DFT results

We ran r²SCAN on NbWMo4 [Cmmm] and found that its Debye temperature derived from elastic moduli is 427.1 K.